Calculated properties

Within DFT (PBEsol), MgScS2I in I-4m2 (on the lattice of MgScSe2I) is found to have an average nearest-neighbor distance of 2.642 Å and an average S-site bond length (3 nearest neighbors) of 2.558 Å. Ta4MoWCo2 in P4/mmm (+2.25% (110) biaxial strain, out-of-plane dimension fixed) was studied in DFT (PBE), where its average nearest-neighbor distance equals 2.779 Å, its d_min(Mo–first shell) equals 2.778 Å and its maximum first-shell bond length around molybdenum equals 2.778 Å. Within DFT (PBE), NiPd3 in Pm-3m (on the lattice of Al3Ni) is found to have an average nearest-neighbor distance of 2.719 Å and an average Pd-site bond length (12 nearest neighbors) of 2.719 Å. BaSi2 in P4_132 (in the SrSi2 lattice) was studied in DFT (PBEsol), where its average nearest-neighbor distance equals 2.664 Å and its average Ba-site bond length (8 nearest neighbors) equals 3.272 Å. A two-dimensional crystal of NbMoS4 (biaxial in-plane strain ε = -1%) was studied in DFT (PBE), where its average nearest-neighbor distance equals 2.425 Å, its vertical distance between the top and bottom atoms equals 3.149 Å, its d_min(Nb–first shell) equals 2.449 Å and its maximum first-shell bond length around niobium equals 2.469 Å. Within DFT (PBE), RuCo3Si4 in R3 (+1.5% biaxial strain in the (0001) plane, other dimensions held) is found to have an average nearest-neighbor distance of 2.334 Å, a d_min(Ru–first shell) of 2.381 Å and a maximum first-shell bond length around ruthenium of 2.842 Å. Within DFT (LDA), CoNi2Si6 in Immm (-2.4% (001) biaxial strain, out-of-plane dimension fixed) is found to have an average nearest-neighbor distance of 2.255 Å, a d_min(Ni–first shell) of 2.259 Å and a maximum first-shell bond length around nickel of 2.288 Å. Pb3ZrTi2O9 in Pm (+4.5% shear deformation between [100] and [010]) was studied in DFT (r2SCAN), where its average nearest-neighbor distance equals 2.007 Å, its d_min(Zr–first shell) equals 1.971 Å and its maximum first-shell bond length around zirconium equals 2.408 Å. PbSi3C2Ge2 in P3m1 (in the SnSi3C2Ge2 lattice) was studied in DFT (PBEsol), where its average nearest-neighbor distance equals 2.160 Å and its average Pb-site bond length (10 nearest neighbors) equals 3.136 Å. Within DFT (PBEsol), GaAl2As3 in Imm2 (ε = -3.6% along [100], all other strain components zero) is found to have an average nearest-neighbor distance of 2.423 Å, a d_min(Ga–first shell) of 2.427 Å and a maximum first-shell bond length around gallium of 2.447 Å. Within DFT (PBE), Pt4Zn3Ga3 in P2/m (+2.4% (001) biaxial strain, out-of-plane dimension fixed) is found to have an average nearest-neighbor distance of 2.581 Å, a d_min(Pt–first shell) of 2.542 Å and a maximum first-shell bond length around platinum of 3.100 Å. Nb4CN3 in P-3m1 (+1.5% uniaxial strain along [0001], other dimensions held) was studied in DFT (PBEsol), where its average nearest-neighbor distance equals 2.193 Å, its d_min(N–first shell) equals 2.200 Å and its maximum first-shell bond length around nitrogen equals 2.307 Å. Within DFT (PBE), KBiS2 in R-3m (on the lattice of TlBiS2) is found to have an average nearest-neighbor distance of 2.957 Å and an average K-site bond length (6 nearest neighbors) of 3.218 Å. InAl3P4 in R3m (on the lattice of InGa3P4) was studied in DFT (PBE), where its average nearest-neighbor distance equals 2.402 Å and its average Al-site bond length (4 nearest neighbors) equals 2.408 Å. Within DFT (PBE), Cs2AuInBr6 in Fm-3m (in the Cs2AgInBr6 lattice) (remark: doubtful) is found to have an average nearest-neighbor distance of 3.014 Å and an average Au-site bond length (6 nearest neighbors) of 2.838 Å. Within DFT (PBEsol), Ag2CuSn in Pmm2 (+1.6% (001) biaxial strain, out-of-plane dimension fixed) is found to have an average nearest-neighbor distance of 2.837 Å, a d_min(Sn–first shell) of 2.822 Å and a maximum first-shell bond length around tin of 2.997 Å. ordered W0.5Mo0.5Ru3 in P-6m2 (+3% (0001) biaxial strain, out-of-plane dimension fixed) was studied in DFT (PBEsol), where its average nearest-neighbor distance equals 2.695 Å, its d_min(W–first shell) equals 2.697 Å and its maximum first-shell bond length around tungsten equals 2.801 Å. Within DFT (PBE), Al3PAs2 in P3m1 (-3% uniaxial strain along [11-20], other dimensions held) is found to have an average nearest-neighbor distance of 2.406 Å, a d_min(Al–first shell) of 2.376 Å and a maximum first-shell bond length around aluminum of 2.465 Å. Cu2InAlO4 in P2/m (-2.4% (001) biaxial strain, out-of-plane dimension fixed) was studied in DFT (PBE), where its average nearest-neighbor distance equals 1.893 Å, its d_min(O–first shell) equals 1.841 Å and its maximum first-shell bond length around oxygen equals 2.174 Å. Within DFT (PBE), Li3ZnSn in R3m (ε = +3.6% along [0001], all other strain components zero) is found to have an average nearest-neighbor distance of 2.776 Å, a d_min(Zn–first shell) of 2.745 Å and a maximum first-shell bond length around zinc of 3.336 Å. Within DFT (PBEsol), Si3CGe2 in P3m1 (-1.5% (10-10) biaxial strain, out-of-plane dimension fixed) is found to have an average nearest-neighbor distance of 2.126 Å, a d_min(Ge–first shell) of 2.281 Å and a maximum first-shell bond length around germanium of 2.343 Å. Within PBE+D3(BJ), MoSeS in P-3m1 (+3.6% biaxial strain in the (0001) plane, other dimensions held) is found to have an average nearest-neighbor distance of 2.472 Å, a d_min(Se–first shell) of 2.547 Å and a maximum first-shell bond length around selenium of 2.547 Å. Ni3SnPbS2 in R-3m (+3% biaxial strain in the (0001) plane, other dimensions held) was studied in DFT (PBE), where its average nearest-neighbor distance equals 2.382 Å, its d_min(Pb–first shell) equals 2.855 Å and its maximum first-shell bond length around lead equals 2.855 Å. Within PBE+D3(BJ), BiTaSe4 in P-6m2 (+1.5% (0001) biaxial strain, out-of-plane dimension fixed) is found to have an average nearest-neighbor distance of 2.762 Å, a d_min(Bi–first shell) of 2.881 Å and a maximum first-shell bond length around bismuth of 2.881 Å.